Simulation summary

rigid-ion Morse (force field) run on ilmenite-type zinc metastannate, biaxially strained by +1.5% in the (0001) plane, cell otherwise fixed (remark: without LO-TO splitting) finished: highest phonon wavenumber at q = 0 (without LO–TO splitting) = 732 cm-1